DFT (r2SCAN) gives rubidium metatitanate (Rb₂TiO₃) (space group Cmce) an isochoric specific heat capacity (298 K) of 0.465 J/(g K). HSE06 + spin-orbit coupling predicts that electrons in Ca2LuNbO6 (space group P21/c) has a thermopower at 900 K for a doping level of 1e+18 cm⁻³ of -767 μV/K, a thermopower at 900 K for a doping level of 1e+19 cm⁻³ of -569 μV/K, a thermopower at 900 K for a doping level of 1e+20 cm⁻³ of -374 μV/K and a thermopower at 900 K for a doping level of 1e+21 cm⁻³ of -192 μV/K.